Simulation summary

According to scalar-relativistic r2SCAN, an isolated system of one neutral selenium atom and one neutral mercury atom (most stable electronic state found, plus sign indicates excess positive charge on the Hg side) has a dipole moment (2.4 Å apart) of 0.93 D.

According to scalar-relativistic r2SCAN, an isolated system of one neutral carbon atom and one neutral krypton atom (most stable electronic state found, plus sign indicates excess positive charge on the Kr side) has a dipole moment (1.5 Å apart) of 4.20 D, a dipole moment (1.6 Å apart) of 4.04 D, a dipole moment (1.8 Å apart) of 3.51 D, a dipole moment (2 Å apart) of 2.88 D, a dipole moment (2.2 Å apart) of 2.29 D and a dipole moment (2.4 Å apart) of 1.76 D.

According to ωB97M-V without VV10//ωB97X-D3(BJ), gaseous AlCl(NH2) (name: amidochloroaluminium) has a dipole moment of 2.26 D.

At the scalar-relativistic r2SCAN level, an isolated system of one neutral rubidium atom and one neutral mercury atom (most stable electronic state found, plus sign indicates excess positive charge on the Hg side) shows a dipole moment (0.35 Å apart) of -2.74 D, a dipole moment (0.4 Å apart) of -1.80 D, a dipole moment (0.45 Å apart) of -0.67 D, a dipole moment (0.5 Å apart) of 0.15 D, a dipole moment (0.6 Å apart) of -3.11 D and a dipole moment (0.7 Å apart) of -4.51 D.

According to scalar-relativistic r2SCAN, an isolated system of one neutral hydrogen atom and one neutral zinc atom (most stable electronic state found, plus sign indicates excess positive charge on the Zn side) has a dipole moment (0.05 Å apart) of -0.22 D, a dipole moment (0.07 Å apart) of -0.27 D, a dipole moment (0.1 Å apart) of -0.30 D, a dipole moment (0.125 Å apart) of -0.31 D, a dipole moment (0.15 Å apart) of -0.33 D and a dipole moment (0.2 Å apart) of -0.37 D.

At the ωB97M-V without VV10//ωB97X-D3(BJ) level, gaseous PH3 (name: phosphine) shows a dipole moment of 0.53 D and a mean static electronic polarizability of 4.53 Å³.

According to scalar-relativistic r2SCAN, an isolated pair of neutral He and S atoms (lowest electronic state found, positive if the S end is positive) has a dipole moment (0.6 Å apart) of -0.95 D, a dipole moment (0.7 Å apart) of -1.11 D, a dipole moment (0.8 Å apart) of -1.24 D, a dipole moment (0.9 Å apart) of -1.34 D, a dipole moment (1 Å apart) of -1.39 D and a dipole moment (1.1 Å apart) of -1.40 D.

According to ωB97M-V without VV10//ωB97X-D3(BJ), gaseous InMe2Cl (name: chlorodimethylindium) has a dipole moment of 3.72 D.

At the rev-vdW-DF2 level, gaseous Ru(C6H4F3S)(C5H5) (from the crystal with space group P-1, 2 formula units per primitive cell) shows a dipole moment of 3.92 D, a lowest harmonic wavenumber of 23 cm-1 and a mean Ru-C bond length of 2.182 Å.

At the ωB97M-V without VV10//ωB97X-D3(BJ) level, gaseous ZnCl(OEt) (name: chloro(ethoxo)zinc) shows a dipole moment of 1.98 D.

According to PBE0-D3(BJ), gaseous ReBr(CO)5 has a dipole moment of 2.75 D, a HOMO energy of -7.15 eV, a computed HOMO-LUMO gap of 4.60 eV, a zero-point energy of 115.0 kJ/mol, a standard entropy at 298 K of 485 J/(mol K) and a harmonic wavenumber of the strongest infrared band of 2142 cm-1.

At the ωB97M-V without VV10//ωB97X-D3(BJ) level, gaseous TiCp2Cl (name: chlorobis(cyclopentadienyl)titanium) shows a dipole moment of 3.60 D.

At the PBE0-D3(BJ) level, gaseous MoOBr2 shows a dipole moment of 0.01 D, a HOMO energy of -7.34 eV, a computed HOMO-LUMO gap of 3.87 eV, a zero-point energy of 12.0 kJ/mol and a standard entropy at 298 K of 357 J/(mol K).

According to scalar-relativistic r2SCAN, an isolated system of one neutral magnesium atom and one neutral yttrium atom (most stable electronic state found, plus sign indicates excess positive charge on the Y side) has a dipole moment (1.8 Å apart) of 2.73 D, a dipole moment (2 Å apart) of 2.20 D, a dipole moment (2.2 Å apart) of 1.63 D, a dipole moment (2.4 Å apart) of 1.24 D, a dipole moment (2.6 Å apart) of 1.38 D and a dipole moment (2.8 Å apart) of 1.50 D.

According to rev-vdW-DF2, gaseous AlC6Cl2H11O, the monomer of Al2(C6H11O)2Cl4 (C6H11O has SMILES [O-]C1CCCCC1) (from the crystal with space group P-1, 1 formula unit per primitive cell) has a dipole moment of 2.66 D and a lowest harmonic wavenumber of 22 cm-1.

According to ωB97X-D3(BJ), gaseous W(SiH3)2(CO)5 has a dipole moment of 1.61 D.

At the ωB97M-V without VV10//ωB97X-D3(BJ) level, gaseous CoF (name: cobalt monofluoride) (remark: a ground state's spin is unsure; spin-contaminated) shows a dipole moment of 4.56 D.

At the scalar-relativistic r2SCAN level, an isolated system of one neutral barium atom and one neutral thallium atom (most stable electronic state found, plus sign indicates excess positive charge on the Tl side) shows a dipole moment (0.9 Å apart) of 0.89 D, a dipole moment (1 Å apart) of -1.45 D, a dipole moment (1.1 Å apart) of -3.32 D, a dipole moment (1.2 Å apart) of -4.72 D, a dipole moment (1.3 Å apart) of -5.81 D and a dipole moment (1.4 Å apart) of -6.60 D.

According to ωB97M-V without VV10//ωB97X-D3(BJ), gaseous BF2(OH) (name: difluoro(hydroxy)borane) has a dipole moment of 1.95 D.

At the PBE0-D3(BJ) level, gaseous ZnBr2 shows a dipole moment of 0.00 D, a HOMO energy of -8.56 eV, a computed HOMO-LUMO gap of 6.74 eV, a zero-point energy of 4.8 kJ/mol and a standard entropy at 298 K of 295 J/(mol K).

At the rev-vdW-DF2 level, gaseous La(C13H23)3 (C13H23 has SMILES C=C(C=C([CH2-])C(C)(C)C)C(C)(C)C) (from the crystal with space group P-1, 2 formula units per primitive cell) shows a dipole moment of 0.04 D and a mean La-C bond length of 2.887 Å.

At the ωB97X-D3(BJ) level, gaseous HI shows a dipole moment of 0.51 D.

According to PBE0-D3(BJ), gaseous Ru(EtCp)Me(CO)2 has a dipole moment of 3.74 D, a HOMO energy of -6.58 eV, a computed HOMO-LUMO gap of 5.96 eV, a zero-point energy of 513.9 kJ/mol, a standard entropy at 298 K of 490 J/(mol K) and a harmonic wavenumber of the strongest infrared band of 2064 cm-1.

At the scalar-relativistic r2SCAN level, an isolated system of one neutral beryllium atom and one neutral molybdenum atom (most stable electronic state found, plus sign indicates excess positive charge on the Mo side) shows a dipole moment (1.4 Å apart) of 2.14 D, a dipole moment (1.5 Å apart) of 2.16 D, a dipole moment (1.6 Å apart) of 2.48 D, a dipole moment (1.8 Å apart) of 2.04 D, a dipole moment (2 Å apart) of 1.43 D and a dipole moment (2.2 Å apart) of 1.50 D.